First-principles data

| crystal | space group | functional | K0 [GPa] |
|---|---|---|---|
| VSbO5 | P21/c | r2SCAN+U+rVV10 | 146 |
| InTa₃S₆ | P6̄2m | DFT (r2SCAN) | 38 |
| CH3NH3TlGe2Cl6 | P1 | r2SCAN+rVV10 | 15 |
| MgCuGa₂ | Cmcm | DFT (r2SCAN) | 85 |